DFT results

Q: What does r²SCAN give for monoclinic ZnCuY (#12)?
A: The elastic constant (C11) is 115 GPa, the elastic constant (C12) is 61.4 GPa, the elastic constant (C13) is 59.8 GPa, the elastic constant (C22) is 149 GPa, the elastic constant (C23) is 59.9 GPa and the elastic constant (C33) is 122 GPa.

Q: What does r²SCAN give for monoclinic BiP$_4$O$_{12}$ (#15)?
A: The elastic constant (C11) is 99.2 GPa, the elastic constant (C12) is 21.6 GPa, the elastic constant (C13) is 19.5 GPa, the elastic constant (C22) is 112 GPa, the elastic constant (C23) is 2.4 GPa and the elastic constant (C33) is 87.2 GPa.